r2SCAN run on cubic platinum dialuminide (space group Fm-3m, #225), C1 fluorite lattice, fully relaxed shear along [1-10] on the (110) plane (remark: past the first instability in r2SCAN) finished: separation of the neighboring aluminum atoms pulled apart most when sheared to 35% strain = 3.575 Å, separation of the neighboring aluminum atoms pulled apart most when sheared to 38.5% strain = 3.635 Å, separation of the neighboring aluminum atoms pulled apart most when sheared to 42% strain = 3.688 Å, separation of the neighboring aluminum atoms pulled apart most when sheared to 42.9% strain = 3.693 Å